* monoclinic NaBiHf2O6 (#12), substitutional Nb impurity at the Hf site, 1/6 substitution: PBEsol+DMFT largest lasting moment of a d shell in the paramagnet 0.922 μB, largest instantaneous moment of a d shell 1.531 μB
* rhombohedral Zr2FeAl3 (#166): PBEsol+DMFT largest lasting moment of a d shell in the paramagnet 1.331 μB, largest instantaneous moment of a d shell 2.126 μB
* hexagonal MoWPt4 (#191): PBEsol+DMFT largest lasting moment of a d shell in the paramagnet 0.064 μB, largest instantaneous moment of a d shell 1.785 μB, mass enhancement of the quasiparticles 1.031
* monoclinic Ca3Co4Ga2 (#12), (110) surface, t_film = 7.6 Å: PBEsol+DMFT largest lasting moment of a d shell in the paramagnet 1.254 μB, largest instantaneous moment of a d shell 1.651 μB, mass enhancement of the quasiparticles 2.925
* tetragonal CrCoAl5 (#123), neutral Cr vacancy, cell size N_atoms = 28: PBEsol+DMFT largest lasting moment of a d shell in the paramagnet 2.566 μB, largest instantaneous moment of a d shell 3.065 μB
* monoclinic RbVOBr4 (#5), neutral native Br interstitial, cell size N_atoms = 28: PBEsol+DMFT largest lasting moment of a d shell in the paramagnet 1.071 μB, largest instantaneous moment of a d shell 1.793 μB
* tetragonal silver aluminum telluride (AgAlTe2) (#122), substitutional Ti impurity at the Al site, 25% Ti-doped: PBEsol+DMFT largest lasting moment of a d shell in the paramagnet 1.087 μB, largest instantaneous moment of a d shell 1.668 μB
* Ti2Co2Ni2GaAl (P-4m2): PBEsol+DMFT largest lasting moment of a d shell in the paramagnet 0.433 μB, largest instantaneous moment of a d shell 1.592 μB
* cubic ScCoPdAl (#216), (110) surface, t_film = 6.5 Å: PBEsol+DMFT largest lasting moment of a d shell in the paramagnet 0.417 μB, largest instantaneous moment of a d shell 1.472 μB, mass enhancement of the quasiparticles 1.311
* V3C2 (R-3c), neutral H interstitial, 40-atom cell: PBEsol+DMFT largest lasting moment of a d shell in the paramagnet 0.158 μB, largest instantaneous moment of a d shell 1.776 μB
* trigonal Na2MoCl6 (#162): PBEsol+DMFT largest lasting moment of a d shell in the paramagnet 1.857 μB, largest instantaneous moment of a d shell 2.262 μB
* hexagonal La3Rh2In3 (#189): PBEsol+DMFT largest lasting moment of a d shell in the paramagnet 0.000 μB, largest instantaneous moment of a d shell 1.181 μB, mass enhancement of the quasiparticles 1.028
* trigonal Hf2Ta2CN3 (#164), substitutional vanadium impurity at the Ta site, 1/8 substitution: PBEsol+DMFT largest lasting moment of a d shell in the paramagnet 0.324 μB, largest instantaneous moment of a d shell 1.767 μB
* hexagonal Gd3CoAlS7 (#173), neutral S vacancy (site 3 of 3), cell size N_atoms = 24: PBEsol+DMFT largest lasting moment of a d shell in the paramagnet 1.694 μB, largest instantaneous moment of a d shell 1.862 μB
* tetragonal MnCu4ZnAl2 (#123), neutral Al vacancy (next to 8 Cu and 4 Mn), cell size N_atoms = 32: PBEsol+DMFT largest lasting moment of a d shell in the paramagnet 3.242 μB, largest instantaneous moment of a d shell 3.431 μB
* hexagonal molybdenum mononitride (MoN) (#194), substitutional Sr impurity at the Mo site (site 1 of 2), 1/16 substitution: PBEsol+DMFT largest lasting moment of a d shell in the paramagnet 0.171 μB, largest instantaneous moment of a d shell 1.671 μB
* hexagonal Ti2FeAl3 (#194): PBEsol+DMFT largest lasting moment of a d shell in the paramagnet 0.557 μB, largest instantaneous moment of a d shell 1.833 μB, mass enhancement of the quasiparticles 1.384
* infinite-layer barium cuprate: PBEsol+DMFT largest lasting moment of a d shell in the paramagnet 0.098 μB, largest instantaneous moment of a d shell 0.673 μB
* tetragonal ScTiSi (#129): PBEsol+DMFT largest lasting moment of a d shell in the paramagnet 0.275 μB, largest instantaneous moment of a d shell 1.657 μB, mass enhancement of the quasiparticles 1.195
* rhombohedral Ta2NbAg6 (#166): PBEsol+DMFT largest lasting moment of a d shell in the paramagnet 0.139 μB, largest instantaneous moment of a d shell 1.787 μB, mass enhancement of the quasiparticles 1.062
* orthorhombic TiCu3Ag5 (#44): PBEsol+DMFT largest lasting moment of a d shell in the paramagnet 0.953 μB, largest instantaneous moment of a d shell 1.861 μB, mass enhancement of the quasiparticles 1.520
* TaCo2Al (Fm-3m): PBEsol+DMFT largest lasting moment of a d shell in the paramagnet 0.493 μB, largest instantaneous moment of a d shell 1.456 μB
* monoclinic monocalcium aluminate (CaAl2O4) (#11), substitutional Ti impurity at the Ca site, 1/4 substitution: PBEsol+DMFT largest lasting moment of a d shell in the paramagnet 1.948 μB, largest instantaneous moment of a d shell 2.046 μB
* A15 triniobium aluminide: PBEsol+DMFT largest lasting moment of a d shell in the paramagnet 0.181 μB, largest instantaneous moment of a d shell 1.744 μB